Simulation summary

Ni₂AlAs [Pmc2₁], (010) surface, t_film = 17.0 Å / optB88-vdW / WF 4.77 eV
icosahedral boron arsenide (B₆As), (101̄1) surface, t_film = 9.7 Å / r²SCAN / ionization energy 5.61 eV
Hf₂Zr₂AuCu [C2/m] / PBEsol / ΔEf -0.29 eV atom⁻¹
Bi₂O₂S (bismuth oxysulphide) [I4/mmm], (100) surface, t_film = 3.8 Å / PBE+D3(BJ) (remark: doubtful: it includes the strain energy of another functional's geometry) / specific surface energy 0.59 J/m²
GeSiO4 [P-421m], (001) surface, 11.2 Å film / PBEsol / average distance from each atom to its closest neighbor 1.805 Å / film thickness (nucleus to nucleus) 9.988 Å / shortest interatomic distance 1.751 Å
PtNiGeSi [Pmn2₁], (100) surface, t_film = 7.0 Å / PBE / WF 4.83 eV
W2Se3Te [C2/m], sheet, 2 layers / HSE06@PBE / theoretical lowest direct bandgap 1.723 eV
NaLiLa₂Ti₄O₁₂ [I4/mmm] / r²SCAN (remark: doubtful) / hole effective mass (harmonic mean over directions) 1.229 m₀
Ge₅Si [Cm], neutral Ge interstitial (Geᵢ), 30-atom simulation cell, +1% equibiaxial strain parallel to (001) / SCAN / theoretical maximum bandgap in the neighbourhood of the Fermi energy 0.366 eV / theoretical E_gap (HOMO-LUMO) 0.000 eV
Ti₃CN₂ [I4/mmm], (001) surface, t_film = 12.7 Å / r2SCAN+rVV10 / N(E) within ~0.2 eV of EF 0.353 states/eV per atom
ordered TiSi₀.₅Ge₁.₅ [C2], (100) surface, t_film = 4.3 Å / PBE / average distance from each atom to its closest neighbor 2.578 Å / film thickness (nucleus to nucleus) 3.035 Å / shortest interatomic distance 2.566 Å
GaAlAsSb [P3m1], Si on the Ga site (Si_{Ga}), substitution level 1/9 / PBE (remark: doubtful) / ΔE_sub 1.22 eV